crystal	space group	method	volume [Å^3/atom]
Ta2Nb3	C2/m	DFT-r2SCAN	18.0